DFT results

Calculations on Ca2Mg5Si3 (P4mm) with WC yield an E_f of -0.27 eV/atom. With DFT-PBEsol, we obtain for Ca3Sc2HfO9 (P-3m1, No. 164) an E_f of -2.96 eV/atom. Calculations on Pb3ZnTaNbO9 (P3m1, No. 156) with DFT (LDA) (remark: doubtful: it includes the strain energy of another functional's geometry) yield an E_f of -2.24 eV/atom. Calculations on RhGe4 (P3121, No. 152) with r2SCAN+rVV10 (remark: doubtful: it includes the strain energy of another functional's geometry) yield an E_f of -0.15 eV/atom. Calculations on Sc2AlNbO7 (C2/m, No. 12) (C2/m atomic arrangement with 0% mixed pairs) with SCAN (remark: doubtful: it includes the strain energy of another functional's geometry) yield an E_f of -3.33 eV/atom. With DFT (LDA), we obtain for MoRuSi (P-6m2, No. 187) an E_f of -0.40 eV/atom. With DFT-HSE06, we obtain for Ca2PdGa3Al4 (P-4m2, No. 115) an E_f of -0.49 eV/atom. With DFT-HSE06, we obtain for AgCNTe (Pnnm, No. 58) an E_f of 0.31 eV/atom. With SCAN+rVV10, we obtain for CsRbLaRuO6 (F-43m, No. 216) an E_f of -1.99 eV/atom. With MACE-MPA-0 (machine-learned potential), we obtain for MnFe (P-6m2, No. 187) (P-6m2 atomic arrangement with 64% mixed pairs) an E_f of 0.12 eV/atom. With BEEF-vdW, we obtain for Mg2FeTaN4 (P2/m, No. 10) (remark: not the ground state; doubtful: it includes the strain energy of another functional's geometry) an E_f of -0.69 eV/atom. With DFT-HSE06, we obtain for ZnGeIn2O5 (P3m1) (remark: doubtful: it includes the strain energy of another functional's geometry) an E_f of -1.18 eV/atom. Calculations on NaMnPO5 (P-1, No. 2) with DFT-PBEsol yield an E_f of -2.10 eV/atom. Calculations on CO2 (R-3c, No. 167) with rVV10 yield an E_f of -1.44 eV/atom. Calculations on LaNiCoSn2 (P4/nmm) with PET-OMat-S (machine-learned potential) yield an E_f of -0.47 eV/atom. With DFT-PBEsol, we obtain for K2HgSiSe4 (I-42m, No. 121) an E_f of -0.76 eV/atom.